Formula; System; Theory; Remark; Formation energy with Fermi level in mid gap [eV]; Most stable charge with Fermi level in mid gap [e]
sphalerite-type cadmium telluride; interstitial argon (Arᵢ), chemical potentials referenced to the elemental phases; r2SCAN+rVV10 with HSE06 band edges; "a lower state may be missing; not checked against measurements"; 1.66; 0.00